First-principles data

wurtzite Al0.75Sc0.25N with Zn on 12.5% of the cation sites and compensating vacancies on 4.17% of the N sites (stress-free, one quasi-random Al30Sc12Zn6N46 cell, uniform polarization reversal through the layered hexagonal structure) was studied in LDA (remark: the same calculation in r2SCAN+rVV10 missed its lab check; real films switch at far lower fields), where its intrinsic coercive field from the path's steepest slope (forward) equals 9.2 MV/cm and its intrinsic coercive field from the path's steepest slope (backward) equals 8.6 MV/cm.

orthorhombic Pca2_1 HfO₂ doped with Si on 3.12% of the cation sites, with uncompensated vacancies on 3.12% of the O sites (no applied stress, Hf₃₁SiO₆₂ quasirandom supercell (one configuration), homogeneous reversal via polar-spacer layer interchange) was studied in r²SCAN (remark: the same calculation in r2SCAN+rVV10 missed its lab check; real films switch at far lower fields), where its intrinsic coercive field from the path's steepest slope (forward) equals 17.4 MV/cm and its intrinsic coercive field from the path's steepest slope (backward) equals 10.5 MV/cm.

polar orthorhombic (Pca21) HfO₂ with Mg on 3.12% of the cation sites and compensating vacancies on 1.56% of the O sites ((001)-oriented film at -3% epitaxial strain, biaxial, one Hf₃₁MgO₆₃ special quasirandom structure, uniform switching in which polar layers become spacers and vice versa) was studied in r²SCAN (remark: the same calculation in r2SCAN+rVV10 missed its lab check; real films switch at far lower fields), where its intrinsic coercive field from the path's steepest slope (forward) equals 17.5 MV/cm and its intrinsic coercive field from the path's steepest slope (backward) equals 15.8 MV/cm.

polar orthorhombic (Pca21) HfO₂ with Sr on 3.12% of the cation sites and compensating vacancies on 1.56% of the O sites (Hf₃₁SrO₆₃ SQS (one configuration), (001) film strained biaxially by +1%, collective polarization reversal, anions crossing the cation planes, Pbcm-mediated) was studied in GGA-PBEsol (remark: the same calculation in r2SCAN+rVV10 missed its lab check; real films switch at far lower fields), where its intrinsic coercive field from the path's steepest slope (forward) equals 18.0 MV/cm and its intrinsic coercive field from the path's steepest slope (backward) equals 17.9 MV/cm.

Within GGA-PBEsol, polar orthorhombic (Pca21) HfO₂ with Ba on 3.12% of the cation sites and compensating vacancies on 1.56% of the O sites (no applied stress, Hf₃₁BaO₆₃ quasirandom supercell (one configuration), homogeneous reversal via polar-spacer layer interchange) (remark: the same calculation in r2SCAN+rVV10 missed its lab check; another path to the same state is lower; real films switch at far lower fields) is found to have an intrinsic coercive field from the path's steepest slope (forward) of 15.8 MV/cm and an intrinsic coercive field from the path's steepest slope (backward) of 13.6 MV/cm.

Within LDA, polar orthorhombic (Pca21) ZrO₂ with Be on 6.25% of the cation sites and compensating vacancies on 3.12% of the O sites (fully relaxed, one Zr₃₀Be₂O₆₂ SQS, uniform shift-across (SA) switching path through Pbcm, O passing through the cation planes) (remark: the same calculation in r2SCAN+rVV10 missed its lab check; real films switch at far lower fields) is found to have an intrinsic coercive field from the path's steepest slope (forward) of 18.0 MV/cm and an intrinsic coercive field from the path's steepest slope (backward) of 21.1 MV/cm.

polar orthorhombic (Pca21) Hf0.5Zr0.5O2 with Sc on 6.25% of the cation sites and compensating vacancies on 1.56% of the O sites ((111) film at -1% biaxial strain, one quasi-random Hf15Zr15Sc2O63 cell, uniform polarization reversal through the tetragonal structure) was studied in GGA-PBEsol (remark: the same calculation in r2SCAN+rVV10 missed its lab check; real films switch at far lower fields), where its intrinsic coercive field from the path's steepest slope (forward) equals 12.3 MV/cm and its intrinsic coercive field from the path's steepest slope (backward) equals 11.1 MV/cm.

wurtzite GaN with Sc on 58.3% of the cation sites (stress-free, one quasi-random Sc28Ga20N48 cell, uniform polarization reversal through the layered hexagonal structure) was studied in GGA-PBEsol (remark: the same calculation in r2SCAN+rVV10 missed its lab check; real films switch at far lower fields), where its intrinsic coercive field from the path's steepest slope (forward) equals 3.4 MV/cm and its intrinsic coercive field from the path's steepest slope (backward) equals 3.1 MV/cm.

Within r²SCAN, polar orthorhombic (Pca21) Hf0.5Zr0.5O2 with Y on 6.25% of the cation sites and compensating vacancies on 1.56% of the O sites ((111) film at +2% biaxial strain, one quasi-random Hf15Zr15Y2O63 cell, uniform polarization reversal through the tetragonal structure) (remark: the same calculation in r2SCAN+rVV10 missed its lab check; real films switch at far lower fields) is found to have an intrinsic coercive field from the path's steepest slope (forward) of 6.7 MV/cm and an intrinsic coercive field from the path's steepest slope (backward) of 5.7 MV/cm.

o-ZrO₂ (Pca2₁, polar) with 6.25% of O sites vacant and uncompensated (stress: 0, cell: Zr₃₂O₆₀, polarization switching: homogeneous, path: via tetragonal) was studied in r²SCAN (remark: the same calculation in r2SCAN+rVV10 missed its lab check; probably an upper bound; real films switch at far lower fields), where its intrinsic coercive field from the path's steepest slope (forward) equals 10.6 MV/cm and its intrinsic coercive field from the path's steepest slope (backward) equals 10.8 MV/cm.

Within LDA, polar orthorhombic (Pca21) ZrO2 with Sn on 12.5% of the cation sites (stress-free, one quasi-random Zr28Sn4O64 cell, uniform polarization reversal with oxygen crossing the cation planes, through Pbcm) (remark: the same calculation in r2SCAN+rVV10 missed its lab check; real films switch at far lower fields) is found to have an intrinsic coercive field from the path's steepest slope (forward) of 13.8 MV/cm and an intrinsic coercive field from the path's steepest slope (backward) of 13.9 MV/cm.

Within LDA, polar orthorhombic (Pca21) HfO2 with Ca on 3.12% of the cation sites and compensating vacancies on 1.56% of the O sites ((111) film at +3% biaxial strain, one quasi-random Hf31CaO63 cell, uniform polarization reversal through the tetragonal structure) (remark: the same calculation in r2SCAN+rVV10 missed its lab check; the tetragonal structure is no minimum here, so the path may pass by others; real films switch at far lower fields) is found to have an intrinsic coercive field from the path's steepest slope (forward) of 8.0 MV/cm and an intrinsic coercive field from the path's steepest slope (backward) of 9.9 MV/cm.

polar orthorhombic (Pca21) ZrO2 with Ba on 3.12% of the cation sites and compensating vacancies on 1.56% of the O sites ((111) film at 0% biaxial strain, one quasi-random Zr31BaO63 cell, uniform polarization reversal with the polar and spacer layers swapping roles) was studied in r²SCAN (remark: the same calculation in r2SCAN+rVV10 missed its lab check; real films switch at far lower fields), where its intrinsic coercive field from the path's steepest slope (forward) equals 9.3 MV/cm and its intrinsic coercive field from the path's steepest slope (backward) equals 6.9 MV/cm.

polar orthorhombic (Pca21) ZrO2 with Fe on 18.8% of the cation sites and compensating vacancies on 4.69% of the O sites (stress-free, one quasi-random Zr26Fe6O61 cell, uniform polarization reversal through the tetragonal structure) was studied in GGA-PBEsol (remark: the same calculation in r2SCAN+rVV10 missed its lab check; includes an atom's hop to another site; probably an upper bound; an electronic state is unsure; real films switch at far lower fields), where its intrinsic coercive field from the path's steepest slope (forward) equals 7.5 MV/cm and its intrinsic coercive field from the path's steepest slope (backward) equals 17.9 MV/cm.

Within r²SCAN, polar orthorhombic (Pca21) ZrO2 with Sr on 3.12% of the cation sites and compensating vacancies on 1.56% of the O sites ((001) film at 0% biaxial strain, one quasi-random Zr31SrO63 cell, uniform polarization reversal with the polar and spacer layers swapping roles) (remark: the same calculation in r2SCAN+rVV10 missed its lab check; real films switch at far lower fields) is found to have an intrinsic coercive field from the path's steepest slope (forward) of 8.6 MV/cm and an intrinsic coercive field from the path's steepest slope (backward) of 6.9 MV/cm.

Within GGA-PBEsol, Mg-Ta co-doped wurtzite GaN with 33.3% Mg and 16.7% Ta on the cation sites (stress-free, one Ga₂₄Mg₁₆Ta₈N₄₈ SQS, homogeneous ferroelectric reversal along the path through the layered-hexagonal nonpolar reference) (remark: the same calculation in r2SCAN+rVV10 missed its lab check; real films switch at far lower fields) is found to have an intrinsic coercive field from the path's steepest slope (forward) of 10.6 MV/cm and an intrinsic coercive field from the path's steepest slope (backward) of 13.3 MV/cm.

polar orthorhombic (Pca21) Hf₀.₅Zr₀.₅O₂ with Sb on 6.25% of the cation sites and compensating vacancies on 1.56% of the O sites (fully relaxed, one Hf₁₅Zr₁₅Sb₂O₆₃ SQS, uniform shift-across (SA) switching path through Pbcm, O passing through the cation planes) was studied in r2SCAN+rVV10 (remark: this method missed its lab check; real films switch at far lower fields), where its intrinsic coercive field from the path's steepest slope (forward) equals 14.8 MV/cm and its intrinsic coercive field from the path's steepest slope (backward) equals 15.2 MV/cm.

Pca2₁ HfO₂ with 6.25% Si on the cation sites (biaxially strained (0%) (111) film, single Hf₃₀Si₂O₆₄ SQS, coherent polarization reversal through the tetragonal structure) was studied in GGA-PBEsol (remark: the same calculation in r2SCAN+rVV10 missed its lab check; the tetragonal structure is distorted; real films switch at far lower fields), where its intrinsic coercive field from the path's steepest slope (forward) equals 11.7 MV/cm and its intrinsic coercive field from the path's steepest slope (backward) equals 9.7 MV/cm.

Within LDA, polar orthorhombic (Pca21) Hf0.5Zr0.5O2 with Y on 6.25% of the cation sites and F on 3.12% of the anion sites (stress-free, one quasi-random Hf15Zr15Y2O62F2 cell, uniform polarization reversal through the tetragonal structure) (remark: the same calculation in r2SCAN+rVV10 missed its lab check; real films switch at far lower fields) is found to have an intrinsic coercive field from the path's steepest slope (forward) of 12.5 MV/cm and an intrinsic coercive field from the path's steepest slope (backward) of 12.3 MV/cm.

polar orthorhombic (Pca21) ZrO₂ with Y on 6.25% of the cation sites and compensating vacancies on 1.56% of the O sites ((001)-oriented film at -2% epitaxial strain, biaxial, one Zr₃₀Y₂O₆₃ special quasirandom structure, uniform switching in which polar layers become spacers and vice versa) was studied in r²SCAN (remark: the same calculation in r2SCAN+rVV10 missed its lab check; real films switch at far lower fields), where its intrinsic coercive field from the path's steepest slope (forward) equals 7.5 MV/cm and its intrinsic coercive field from the path's steepest slope (backward) equals 5.1 MV/cm.

Within r²SCAN, B-doped wurtzite AlN with B on 16.7% of cation sites (film orientation (0001), biaxial strain +3%, one Al₄₀B₈N₄₈ SQS, switching path: uniform, via layered hexagonal) (remark: the same calculation in r2SCAN+rVV10 missed its lab check; real films switch at far lower fields) is found to have an intrinsic coercive field from the path's steepest slope (forward) of 30.4 MV/cm and an intrinsic coercive field from the path's steepest slope (backward) of 27.8 MV/cm.

Within LDA, Pca2₁ ZrO₂ with 9.38% Ce on the cation sites (zero external stress, single Zr₂₉Ce₃O₆₄ SQS cell, concerted ferroelectric switching via tetragonal geometry) (remark: the same calculation in r2SCAN+rVV10 missed its lab check; real films switch at far lower fields) is found to have an intrinsic coercive field from the path's steepest slope (forward) of 8.7 MV/cm and an intrinsic coercive field from the path's steepest slope (backward) of 8.5 MV/cm.

Within GGA-PBEsol, polar orthorhombic (Pca21) HfO2 with Al on 6.25% of the cation sites and compensating vacancies on 1.56% of the O sites ((001) film at -3% biaxial strain, one quasi-random Hf30Al2O63 cell, uniform polarization reversal with the polar and spacer layers swapping roles) (remark: the same calculation in r2SCAN+rVV10 missed its lab check; real films switch at far lower fields) is found to have an intrinsic coercive field from the path's steepest slope (forward) of 12.9 MV/cm and an intrinsic coercive field from the path's steepest slope (backward) of 10.0 MV/cm.

wurtzite AlN with Dy on 33.3% of the cation sites (stress-free, one quasi-random Al32Dy16N48 cell, uniform polarization reversal through the layered hexagonal structure) was studied in r²SCAN (remark: the same calculation in r2SCAN+rVV10 missed its lab check; real films switch at far lower fields), where its intrinsic coercive field from the path's steepest slope (forward) equals 24.9 MV/cm and its intrinsic coercive field from the path's steepest slope (backward) equals 27.0 MV/cm.

AlN in the wurtzite structure with 4.17% of its cations and 4.17% of its nitrogen atoms removed to form compensating vacancies (stress-free conditions, Al₄₆N₄₆ computational cell, concerted polarization reversal of the whole cell via the layered hexagonal geometry) was studied in r2SCAN+rVV10 (remark: this method missed its lab check; real films switch at far lower fields), where its intrinsic coercive field from the path's steepest slope (forward) equals 26.4 MV/cm and its intrinsic coercive field from the path's steepest slope (backward) equals 26.4 MV/cm.

Within LDA, Pca2₁ Hf₀.₅Zr₀.₅O₂ with 6.25% Si on the cation sites (biaxially strained (-1%) (111) film, single Hf₁₅Zr₁₅Si₂O₆₄ SQS, coherent polarization reversal through the tetragonal structure) (remark: the same calculation in r2SCAN+rVV10 missed its lab check; the tetragonal structure is distorted; real films switch at far lower fields) is found to have an intrinsic coercive field from the path's steepest slope (forward) of 13.2 MV/cm and an intrinsic coercive field from the path's steepest slope (backward) of 9.7 MV/cm.

Pca2_1 HfO₂:Sc with 6.25% Sc on the cation sublattice and 1.56% compensating plus 3.12% uncompensated V_O on the O sublattice (fully relaxed, one Hf₃₀Sc₂O₆₁ SQS, uniform shift-across (SA) switching path through Pbcm, O passing through the cation planes) was studied in r²SCAN (remark: the same calculation in r2SCAN+rVV10 missed its lab check; real films switch at far lower fields), where its intrinsic coercive field from the path's steepest slope (forward) equals 18.6 MV/cm and its intrinsic coercive field from the path's steepest slope (backward) equals 17.9 MV/cm.